Computed values

## Co2NiGe2 (space group R3m), +0.8% uniaxial strain along [11-20]
SevenNet-l3i5 (machine-learned potential) results
energy difference ΔE with respect to the unstrained lattice: 0.157 meV per atom
applied uniaxial stress (σ > 0 for tension): 0.514 GPa

## tetragonal BSi<sub>2</sub>As (space group No. 122), ε<sub>biax</sub> = -0.5% in the (100) plane
SOGGA results
energy difference ΔE with respect to the unstrained lattice: 0.566 meV per atom
mean biaxial stress (tension positive): -1.116 GPa

## trigonal ordered GaTe<sub>0.5</sub>S<sub>0.5</sub> (space group No. 164), [1-100], [0001] shear strain component = +4.5%
rVV10 results
energy difference ΔE with respect to the unstrained lattice: 1.529 meV per atom
shear stress σ<sub>s</sub>: 0.292 GPa

## Mg2STe (space group R3m), +4.5% biaxial strain in the (0001) plane
PBEsol results
energy difference ΔE with respect to the unstrained lattice: 25.17 meV per atom
mean biaxial stress (tension positive): 3.117 GPa

## cubic MnCu<sub>4</sub>In intermetallic (space group No. 216), uniaxial [110] strain of +1%
PET-OMat-S (machine-learned potential) results
energy difference ΔE with respect to the unstrained lattice: 0.459 meV per atom
applied uniaxial stress (σ > 0 for tension): 1.036 GPa

## rhombohedral Sc<sub>2</sub>Co<sub>3</sub>Ga intermetallic (space group No. 166), uniaxial [1-100] strain of +1%
PET-OMat-S (machine-learned potential) results
energy difference ΔE with respect to the unstrained lattice: 0.577 meV per atom
applied uniaxial stress (σ > 0 for tension): 1.322 GPa

## Mg3ZnO4 (space group R-3m), -1.5% uniaxial strain along [0001], other dimensions held
PET-OMat-S (machine-learned potential) results
energy difference ΔE with respect to the unstrained lattice: 2.231 meV per atom
applied uniaxial stress (σ > 0 for tension): -4.898 GPa

## trigonal indium gallium phosphide (InGa<sub>2</sub>P<sub>3</sub>) (space group No. 156), ε<sub>biax</sub> = +0.8% in the (0001) plane
SG4 results
energy difference ΔE with respect to the unstrained lattice: 1.315 meV per atom
mean biaxial stress (tension positive): 1.292 GPa

## tetragonal ordered BeSn<sub>0.5</sub>Si<sub>0.5</sub>As<sub>2</sub> (space group No. 82), ε<sub>biax</sub> = +0.8% in the (110) plane
r2SCAN+rVV10 results
energy difference ΔE with respect to the unstrained lattice: 1.416 meV per atom
mean biaxial stress (tension positive): 1.379 GPa

## trigonal ordered Ga<sub>0.5</sub>Al<sub>0.5</sub>P (space group No. 156), uniaxial [11-20] strain of +3%
MACE-MPA-0 (machine-learned potential) results
energy difference ΔE with respect to the unstrained lattice: 6.399 meV per atom
applied uniaxial stress (σ > 0 for tension): 3.223 GPa

## orthorhombic AlBNP (space group No. 25), ε<sub>biax</sub> = -2% in the (010) plane
r2SCAN+D4 results
remark: doubtful
energy difference ΔE with respect to the unstrained lattice: 7.198 meV per atom

## tetragonal Ag<sub>2</sub>Au intermetallic (space group No. 139), under biaxial strain of +3% in the (001) plane, other dimensions fixed
EAM (force field) results
energy difference ΔE with respect to the unstrained lattice: 20.35 meV per atom
mean biaxial stress (tension positive): 5.886 GPa

## tetragonal Al<sub>2</sub>BP<sub>2</sub>As (space group No. 119), uniaxial [100] strain of +2%
r2SCAN results
energy difference ΔE with respect to the unstrained lattice: 3.483 meV per atom
applied uniaxial stress (σ > 0 for tension): 3.061 GPa

## rhombohedral ordered Cd<sub>0.2</sub>Zn<sub>0.8</sub>Se<sub>0.2</sub>Te<sub>0.8</sub> (space group No. 160), ε<sub>biax</sub> = -1.2% in the (10-10) plane
PET-MAD-S 1.6 (machine-learned potential) results
energy difference ΔE with respect to the unstrained lattice: 2.277 meV per atom
mean biaxial stress (tension positive): -1.068 GPa

## monoclinic gallium niobium oxide (GaNbO<sub>4</sub>) (space group No. 12), ε<sub>biax</sub> = +4.5% in the (010) plane
PBEsol results
energy difference ΔE with respect to the unstrained lattice: 39.77 meV per atom
mean biaxial stress (tension positive): 9.923 GPa

## tetragonal Mg<sub>4</sub>CuGa intermetallic (space group No. 97), ε<sub>biax</sub> = -1.5% in the (100) plane
LDA results
remark: doubtful
energy difference ΔE with respect to the unstrained lattice: 1.903 meV per atom

## monoclinic aluminum sulfide (Al<sub>2</sub>S<sub>3</sub>) (space group No. 12), ε<sub>biax</sub> = -2% in the (001) plane
rVV10 results
energy difference ΔE with respect to the unstrained lattice: 7.120 meV per atom
mean biaxial stress (tension positive): -2.590 GPa

## orthorhombic TiSi<sub>3</sub>C<sub>4</sub> (space group No. 38), uniaxial [010] strain of +1.5%
r2SCAN results
energy difference ΔE with respect to the unstrained lattice: 2.370 meV per atom
applied uniaxial stress (σ > 0 for tension): 4.623 GPa

## monoclinic ordered Mg<sub>0.2</sub>Zn<sub>0.8</sub>Se<sub>0.6</sub>Te<sub>0.4</sub> (space group No. 8), ε<sub>biax</sub> = -1% in the (001) plane
PET-MAD-S 1.6 (machine-learned potential) results
energy difference ΔE with respect to the unstrained lattice: 1.472 meV per atom
mean biaxial stress (tension positive): -0.873 GPa

## hexagonal ordered ScTe<sub>0.5</sub>Se<sub>0.5</sub> (space group No. 187), uniaxial [0001] strain of +4.5%
PET-OMAD-S (machine-learned potential) results
energy difference ΔE with respect to the unstrained lattice: 8.677 meV per atom
applied uniaxial stress (σ > 0 for tension): 2.993 GPa

## 1T-HfSe<sub>2</sub>, [1-100], [0001] shear strain component = +3%
optB86b-vdW results
energy difference ΔE with respect to the unstrained lattice: 0.791 meV per atom
shear stress σ<sub>s</sub>: 0.325 GPa

## NiAs-type MgSe, ε<sub>biax</sub> = +1.5% in the (0001) plane
PET-OMAD-S+D3(BJ) (machine-learned potential) results
energy difference ΔE with respect to the unstrained lattice: 3.901 meV per atom
mean biaxial stress (tension positive): 2.097 GPa

## Tl2H2I3Br (space group Fmm2), +1% biaxial strain in the (001) plane, other dimensions held
SCAN+rVV10 results
energy difference ΔE with respect to the unstrained lattice: 0.612 meV per atom
mean biaxial stress (tension positive): 0.397 GPa

## rhombohedral Ga<sub>7</sub>P<sub>3</sub>As<sub>3</sub>Sb (space group No. 160), uniaxial [0001] strain of +2.4%
GFN1-xTB (tight binding) results
energy difference ΔE with respect to the unstrained lattice: 4.371 meV per atom
applied uniaxial stress (σ > 0 for tension): 2.427 GPa